DFT results

Q: What does r2SCAN meta-GGA give for tetragonal Ge2 Hf1 N4 (space group #91)?
A: The density is 8.11 g/cc, the decomposition energy ΔE_d (compound minus competing phases) is 203 meV atom⁻¹ and the atomisation energy per atom is 5.28 eV per atom.

Q: What does r2SCAN meta-GGA give for triclinic Pd3Au3Zn2Al4 intermetallic (space group #1)?
A: The density is 10.52 g/cc, the decomposition energy ΔE_d (compound minus competing phases) is 47 meV atom⁻¹, the atomisation energy per atom is 3.88 eV per atom and the N(E_F) is 0.19 per eV per atom.

Task: estimate the r2SCAN meta-GGA result for monoclinic Na8GdGa6Ge5O24(CH4)(BH4) (space group #3).
Answer: density 3.21 g/cc, decomposition energy ΔE_d (compound minus competing phases) 96 meV atom⁻¹ and atomisation energy per atom 4.47 eV per atom

Q: What does r2SCAN meta-GGA give for monoclinic Ge3 O8 Ti1 (space group #12)?
A: The density is 5.68 g/cc, the decomposition energy ΔE_d (compound minus competing phases) is 27 meV atom⁻¹ and the atomisation energy per atom is 5.42 eV per atom.

Q: What does r2SCAN meta-GGA give for tetragonal Cu1 S2 Sc1 Se2 Ti1 (space group #91)?
A: The density is 4.42 g/cc, the decomposition energy ΔE_d (compound minus competing phases) is 3 meV atom⁻¹ and the atomisation energy per atom is 4.78 eV per atom.

Task: estimate the r2SCAN+U result for orthorhombic BaCoO2 (barium cobalt oxide) (space group #65).
Answer: density 6.13 g/cc and decomposition energy ΔE_d (compound minus competing phases) 94 meV atom⁻¹

Q: What does r2SCAN+rVV10 give for monoclinic Au1 O13 P5 (space group #4)?
A: The density is 3.84 g/cc, the decomposition energy ΔE_d (compound minus competing phases) is 34 meV atom⁻¹ and the atomisation energy per atom is 5.06 eV per atom.

Task: estimate the r2SCAN meta-GGA result for hexagonal KCu3Rh6O12 (potassium copper rhodium oxide) (space group #189).
Answer: density 5.92 g/cc, decomposition energy ΔE_d (compound minus competing phases) 29 meV atom⁻¹, atomisation energy per atom 4.53 eV per atom and N(E_F) 0.46 per eV per atom

Task: estimate the r2SCAN+rVV10 result for orthorhombic Sr2LaAlO5 (strontium lanthanum aluminum oxide) (space group #46).
Answer: density 5.46 g/cc, decomposition energy ΔE_d (compound minus competing phases) 25 meV atom⁻¹ and atomisation energy per atom 6.29 eV per atom

Task: estimate the r2SCAN meta-GGA result for monoclinic Cd1 Cu3 In3 Mg1 S16 Si4 (space group #7).
Answer: density 3.46 g/cc, decomposition energy ΔE_d (compound minus competing phases) 20 meV atom⁻¹ and atomisation energy per atom 3.90 eV per atom

Task: estimate the r2SCAN+rVV10 result for rhombohedral Bi4AuTe3 (bismuth gold telluride) (space group #166).
Answer: density 9.21 g/cc, decomposition energy ΔE_d (compound minus competing phases) 19 meV atom⁻¹, atomisation energy per atom 2.85 eV per atom and N(E_F) 0.29 per eV per atom

Task: estimate the r2SCAN meta-GGA result for WCoB (space group Pnma).
Answer: density 13.92 g/cc, decomposition energy ΔE_d (compound minus competing phases) -16 meV atom⁻¹, atomisation energy per atom 6.67 eV per atom and N(E_F) 0.20 per eV per atom
When it is measured, the density is 13.69 g/cm³.

Task: estimate the r2SCAN+rVV10 result for triclinic K8HC13O(OH)7 (space group #2).
Answer: density 2.19 g/cc, decomposition energy ΔE_d (compound minus competing phases) 51 meV atom⁻¹ and atomisation energy per atom 4.94 eV per atom

Task: estimate the r2SCAN meta-GGA result for rhombohedral N1 S1 Zr1 (space group #166).
Answer: density 4.78 g/cc, atomisation energy per atom 5.74 eV per atom and N(E_F) 0.777 per eV per atom

Task: estimate the r2SCAN meta-GGA result for orthorhombic Hf7Rh2B11 (hafnium rhodium boride) (space group #63).
Answer: density 11.79 g/cc, decomposition energy ΔE_d (compound minus competing phases) 24 meV atom⁻¹, atomisation energy per atom 7.20 eV per atom and N(E_F) 0.21 per eV per atom

Q: What does r2SCAN meta-GGA give for orthorhombic Rb4Ta5W10N20 (rubidium tantalum tungsten nitride) (space group #38)?
A: The density is 11.93 g/cc, the decomposition energy ΔE_d (compound minus competing phases) is 63 meV atom⁻¹, the atomisation energy per atom is 6.33 eV per atom and the N(E_F) is 0.09 per eV per atom.

Task: estimate the r2SCAN meta-GGA result for Ca2Mg (space group Fddd).
Answer: density 1.58 g/cc, atomisation energy per atom 1.99 eV per atom and N(E_F) 0.931 per eV per atom

Task: estimate the r2SCAN meta-GGA result for orthorhombic Rb2CuCl3 (rubidium copper chloride) (space group #62).
Answer: density 3.30 g/cc, decomposition energy ΔE_d (compound minus competing phases) 2 meV atom⁻¹ and atomisation energy per atom 3.24 eV per atom

Q: What does r2SCAN+U give for Co2Mn3O9 (space group P-1)?
A: The density is 5.55 g/cc and the decomposition energy ΔE_d (compound minus competing phases) is 51 meV atom⁻¹.

Q: What does r2SCAN meta-GGA give for triclinic ordered Mn3Fe2Ge2.5Si0.5 (space group #1)?
A: The density is 7.36 g/cc, the decomposition energy ΔE_d (compound minus competing phases) is 42 meV atom⁻¹, the atomisation energy per atom is 4.03 eV per atom and the N(E_F) is 0.44 per eV per atom.

Task: estimate the r2SCAN+U result for Ruddlesden–Popper Sr2FeO3F.
Answer: density 5.04 g/cc and decomposition energy ΔE_d (compound minus competing phases) 3 meV atom⁻¹

Q: What does r2SCAN meta-GGA give for orthorhombic Ba2 O6 Pb1 S1 (space group #36)?
A: The density is 5.22 g/cc, the decomposition energy ΔE_d (compound minus competing phases) is 66 meV atom⁻¹ and the atomisation energy per atom is 4.93 eV per atom.

Q: What does r2SCAN meta-GGA give for monoclinic Al1 Ge1 La2 O6 (space group #12)?
A: The density is 6.55 g/cc, the decomposition energy ΔE_d (compound minus competing phases) is 254 meV atom⁻¹, the atomisation energy per atom is 6.19 eV per atom and the N(E_F) is 0.04 per eV per atom.

Q: What does r2SCAN meta-GGA give for PrBO3 (space group Pnma)?
A: The density is 5.51 g/cc and the decomposition energy ΔE_d (compound minus competing phases) is -94 meV atom⁻¹.